First-principles data

Formula	Space group	Case	Theory	Remark	Calculated electronic band gap [eV]
NaNbO6SrV	Fdd2	-	r²SCAN	-	0.41
calcium gallium silicide CaGa5Si3	P4/nmm	-	r²SCAN	-	0.00
calcium vanadium oxide Ca4VO5	C2/m	-	HSE06	-	3.20
CCaO3	Pnma	-	r²SCAN	-	5.32
Cu2MgSe4Si	I-4	-	r²SCAN	-	1.33
zirconium technetium oxide ZrTcO4	P-421m	-	r²SCAN	-	1.06
scandium aluminum phosphide ScAlP	P4/nmm	-	r2SCAN+rVV10	-	0.00
scandium iron silicide ScFeSi	Pnma	-	r²SCAN	-	0.00
BaY2Te4	Pnma	start: r²SCAN	GW (G₀W₀@r2SCAN)	-	1.97
Cr-Co-Ga compound CrCo6Ga	Fm-3m	-	r²SCAN	-	0.00
Ti8RuCu2Te	C2/m	-	HSE06+D3	-	0.00
neodymium copper manganese telluride NdCuMnTe3	Cmcm	-	HSE06	4f levels left out	0.93